Simulation summary

With HSE06-D3(BJ)//r²SCAN+rVV10, we obtain for the ligand transfer F* + TiCl4 → Cl* + TiFCl3, which hands Cl to a top Sn atom (originally bonded to 6 F; already with 2 Cl in place of as many F) on SnF$_{4}$(001) (simulation cell with a 1.65 nm² cross-section parallel to the surface) (remark: not checked against measurements) a reactant adsorption energy before reaction (negative means binding) of -0.44 eV, a reaction energy from the separated reactants to the separated products of 0.18 eV, a reaction energy to the adsorbed products, referenced to the separated reactants, excluding desorption of 0.00 eV and a ΔE$_{des}$ of the gaseous product of 0.18 eV.
Calculations on the gas-phase dissociative electron attachment e⁻ + RuH(iPr-amd)(CO)2 → RuH(CO)2⁻ + iPr-amd (iPr-amd: N,N'-diisopropylacetamidinato) with B2GP-PLYP-D3(BJ)//ωB97X-D3(BJ) (remark: not checked against measurements) yield a thermodynamic energy threshold E$_{thr}$ at 0 K of 2.50 eV.
Calculations on substitutional Si at the B site with an adjacent H adatom in a freestanding h-BN monolayer with hybrid DFT (HSE06) (remark: such sites, shapes and spins missed their lab check) yield a net spin polarization N_↑ − N_↓ in the +1 charge state of 1 μB, a minimum Si–N distance for defect charge +1 of 1.68 Å, a Bader charge of the Si atom in charge state +1 of 2.37 e, a minimum H–N distance for defect charge +1 of 1.02 Å, a Bader charge of the H atom in charge state +1 of 0.43 e and a net spin polarization N_↑ − N_↓ in the 0 charge state of 0.0 μB.
With PBE0-D3(BJ)/SMD//B3LYP-D4, we obtain for Si nitride Si-N bond cleavage by H$_{2}$F$_{3}$⁻ (Si(NH$_{2}$)F$_{2}$-N(SiH$_{3}$)$_{2}$ cluster, aqueous phase) (plus 3 explicit H2O, etchant conc. 1 M, proceeding associatively) (remark: this method missed its lab check) a ΔG(separated reactants → reactant complex) at 25 °C of 27.8 kJ/mol, an activation free energy ΔG‡ from the isolated reactants to TS1 at 25 °C (H transfer with formation of the Si-F bond) of 38.4 kJ/mol, a free energy of intermediate 1 (adduct) at 25 °C with respect to the separated reactants of -4.8 kJ/mol, a Gibbs free energy of the second intermediate (adduct) relative to the separated reactants at 25 °C of -28.3 kJ/mol, a ΔG‡ of TS3 for Si–F formation with H transfer at 25 °C, measured from the separated reactants of -8.1 kJ/mol and an Int3 adduct free energy vs. free reactants (25 °C) of -58.5 kJ/mol.
With ωB97M-V//ωB97X-D3(BJ), we obtain for the gas-phase oxidative addition Ir(EtCp)(CO) + CH4 → IrH(EtCp)(CH3)(CO) (remark: this method missed its lab check on activation energies; strong spin-orbit coupling is left out) an enthalpy barrier at 298 K with respect to the free reactants on the triplet potential energy surface of 144.0 kJ/mol.
With DFT (r2SCAN), we obtain for the F$_{O}$–Ga$_{In}$ pair in bixbyite In$_{2}$O$_{3}$ in Ia-3, cubic (most stable geometry for each charge state) (remark: not checked against measurements) a ΔV$_{rel}$ (q = +1, E$_{F}$ = E$_{V}$) of -6.2 Å3, a relaxation volume (charge state +1, electron reservoir at the CBM) of -0.8 Å3, a minimum dE_f/dε over defect orientations for biaxial tensile strain in the (001) plane, q = +1, E$_{F}$ at the VBM of 55 meV/%, a maximum dE_f/dε over defect orientations for biaxial tensile strain in the (001) plane, q = +1, E$_{F}$ at the VBM of 73 meV/%, a strain sensitivity of the defect formation energy under [110] uniaxial tensile stress, signed minimum over orientations (q = +1, Fermi level at VBM) of 14 meV/% and a max. dE_f/dε over orientations (uniaxial stress ∥ [110], tensile ε > 0, q = +1, E$_{F}$ = E$_{VBM}$) of 32 meV/%.
Calculations on Hf on Al's site next to Mg on Al's site in wurtzite AlN in P63mc (charge +1, spin 1/2, about Cs symmetry, nucleus: N with 4 Al at 1.89 to 1.90 Å, 2.89 Å from the atom with the most spin, mean of 2 alike) with DD-PBE0 on HSE06 geometries yield a ¹⁴N Fermi contact hyperfine constant of 2.47 MHz, an axial part b of the ¹⁴N hyperfine interaction (A∥ = a$_{iso}$ + 2b) of 3.34 MHz, a C$_{Q}$(¹⁴N) of 0.40 MHz and a Voronoi atomic spin population ρ of 0.059 electrons.
Calculations on AlN (P63mc) with C on 6.25% of the Al sites (3.0×10²¹ cm⁻³) (periodic array of neutral dopants, at the undoped r2SCAN lattice, site symmetry m, no spin-orbit coupling) with TASK on r²SCAN geometries (remark: not checked against measurements) yield a projection of the CBM state onto C of 14 % and an exchange splitting of the conduction band minimum (minority minus majority spin) of 0.086 eV.
With ωB97M-V//ωB97X-D3(BJ), we obtain for the gas-phase dissociative electron attachment e⁻ + WHEt5 → WHEt4⁻ (rearranged) + C2H5 (remark: not checked against measurements; a ground state's spin is unsure) a thermodynamic energy threshold E$_{thr}$ at 0 K of 0.72 eV.
Calculations on the band of the Hf-O stretch of O bonded to Hf and In (mixed with the motion of the slab's own bonds; one mode per cell) at the reacting site after the step Hf-O-H* + InMe3 → Hf-O-InMe2* + CH4 (earlier: HfCl4 binds at O-H and loses Cl as HCl, then H2O replaces the grafted group's Cl with OH, releasing HCl (three times)) on α-cristobalite SiO$_{2}$(101) with a single-silanol density of 4.9 nm⁻² (cell covering 1.6 square nanometres) with DFT-PBEsol (remark: such values missed their lab check in r2SCAN+rVV10; noisy force constants; the product may have lower forms; less sure, as it couples to atoms that were held) yield an ω$_{harm}$ of 659 1/cm.
With HSE06 ΔSCF on r²SCAN+rVV10 geometries, we obtain for a C atom (in C4H9O; bonded to O and 3 C) of the adsorbed product of the step OH* + tBuOH → OtBu* + H2O on hydroxylated anatase TiO2(001), with 4.7 terminal OH per nm² (coverage 0.78 per nm²) (remark: the real surface's full reconstruction is left out; the product may have lower forms) a C 1s core-level binding energy (CLBE, from the surface's pre-adsorption vacuum level, aligned to one measured peak) of 291.91 eV.
Calculations on a single Fe atom adsorbed at the B step edge (triangular microfacet) of Pt(111) with transition-state theory on r²SCAN+rVV10 with PBEsol's prefactor (remark: this method missed its lab check on barriers; the slab's magnetism may be an artefact) yield a Γ$_{hop}$ per path on the terrace at 25 °C of 1.8e+08 s⁻¹, a Γ$_{hop}$ per path on the terrace at 100 °C of 1.3e+09 s⁻¹, a Γ$_{hop}$ per path on the terrace at 250 °C of 1.2e+10 s⁻¹ and a Γ$_{hop}$ per path on the terrace at 400 °C of 4.3e+10 s⁻¹.